First-principles data

## V₂N (P3̄1m), Mo in solid solution, chemical-potential range limited by precipitation of the pure elements or by vacancies forming spontaneously, without other compounds as competing phases
PBEsol on r2SCAN geometries results
remark: not checked against measurements
equilibrium activation energy for diffusion by the interstitial mechanism, relative to its most stable site (V-rich limit): 6.45 eV
equilibrium activation energy for diffusion by the interstitial mechanism, relative to its most stable site (N-rich limit): 8.14 eV

## HfC (Fm3̄m), Mg in solid solution, chemical-potential range limited by precipitation of the pure elements or by vacancies forming spontaneously, without other compounds as competing phases
RPBE on r2SCAN geometries results
remark: not checked against measurements
equilibrium activation energy for diffusion by the interstitial mechanism, relative to its most stable site (Hf-rich limit): 5.61 eV
equilibrium activation energy for diffusion by the interstitial mechanism, relative to its most stable site (C-rich limit): 6.73 eV